DFT results

Task: estimate the AM05 result for NaKTe in F-43m, no. 216.
Answer: shear modulus (VRH average) 4.34 GPa, Young's modulus (Voigt–Reuss–Hill average) 11.80 GPa, c11 25.93 GPa, c12 8.13 GPa and c44 2.56 GPa

Q: What does DFT-PBEsol give for Mg2Y3Al in P-3m1?
A: The bulk modulus K is 52 GPa.

Q: What does DFT-PBEsol give for Zr2PtPdAl2 in P-6m2?
A: The formation energy per atom is -0.86 eV per atom.

Task: estimate the DFT-PBEsol result for TaNb2Sb3 in Imm2, no. 44 (remark: without LO-TO splitting).
Answer: top zone-centre optical mode 244 cm⁻¹